We ran r2SCAN meta-GGA on Cu_Si at the coincidence-site-lattice interface between Si-terminated NiSi2(111) and Ti-terminated TiN(111) (substituting on the most open Si site, one solute atom per 0.88 nm², matched at 7:12 surface cells, rotated by 10.9°, TiN strained by -2.8% and -2.8%) (remark: not checked against measurements; an idealized interface, with no sites tried inside the TiN) and found that its bulk-to-segregation-site energy difference for the solute, substitutional in bulk NiSi2 as reference (negative = exothermic segregation) is 2.00 eV.